monoclinic Fe₃Sn₄ (C2/m), neutral Sn self-interstitial, 28-atom cell, Fe-rich by GGA-PBEsol → energy of formation 1.6 eV
cubic ZrTiMoCu (F4̄3m), neutral Cu-on-Zr antisite defect, 32-atom cell, from the pure elements by BEEF-vdW → energy of formation 1.2 eV
trigonal CsAgSnCl₆ (P312), neutral vacant Cl site, 27-atom cell, from the pure elements by r²SCAN → energy of formation 2.2 eV
orthorhombic In₄Ga₂PAs₅ (Pmm2), neutral vacant In site (site 3 of 4), 24-atom cell, from the pure elements by HSE (remark: doubtful: it includes the strain energy of another functional's geometry) → energy of formation 4.3 eV
triclinic In₇P₅Sb₂ (P1), neutral H interstitial, 28-atom cell, from the pure elements by r2SCAN+rVV10+SOC (remark: doubtful: it includes the strain energy of another functional's geometry) → energy of formation 1.5 eV
trigonal GeBrAt (P3m1), neutral vacant At site, 27-atom cell, from the pure elements by r²SCAN (remark: doubtful: it includes the strain energy of another functional's geometry) → energy of formation 2.4 eV
monoclinic La₃Ir₃Ga₂ (P2₁/m), neutral vacant La site (8-fold site), 32-atom cell, from the pure elements by PET-OMat-S (machine-learned potential) → energy of formation 3.1 eV
KAuBr6 (P-1), neutral Br vacancy (3-fold site), 32-atom cell, from the pure elements by PET-OMat-S (machine-learned potential) (remark: doubtful: it relaxed to a cell whose proportions differ from the given one's by over 8%) → energy of formation 1.2 eV
cubic AlF₃ (Pm3̄m), neutral Al self-interstitial, 64-atom cell, Al-rich by rev-vdW-DF2 (remark: doubtful: it includes the strain energy of another functional's geometry) → energy of formation 6.7 eV
triclinic Sc₂Bi₃SbTe₉ (P1), neutral vacant Bi site (site 3 of 3), 30-atom cell, from the pure elements by optB86b-vdW (remark: doubtful: it includes the strain energy of another functional's geometry) → energy of formation 2.3 eV
hexagonal Ba₄Mg₂RhCu (P6̄m2), neutral vacant Mg site (next to 3 Rh), 32-atom cell, from the pure elements by PET-OMat-S (machine-learned potential) → energy of formation 1.0 eV
monoclinic HfSnS₄ (C2/m), neutral Hf self-interstitial, 36-atom cell, from the pure elements by r2SCAN+D3(BJ) → energy of formation -3.3 eV